First-principles data

r2SCAN predicts that an In atom (bonded to 5 O at 2.05 to 2.24 Å) in a-InGaZnO₄ (low density, 5.24 g/cc) (undefected host, quenched structure no. 8) (remark: such values missed their lab check, which had only other elements; a learned potential made the glass) has a quadrupole coupling C_Q of ¹¹⁵In of 141 MHz and a field-gradient asymmetry η of 0.75.